When Zn in place of one Al atom 2.9 Å below the Al-terminated NiAl(100) surface is calculated with rev-vdW-DF2, the Zn z-coordinate relative to the top atoms of the clean slab (positive towards vacuum) is -2.85 Å, the shift of Zn from its lattice site is 0.01 Å, the r(Zn–nearest Ni) is 2.53 Å, the r(Zn–nearest Al) is 2.79 Å, the partial charge on Zn from Bader analysis is 0.11 e and the maximal displacement magnitude among host atoms is 0.06 Å.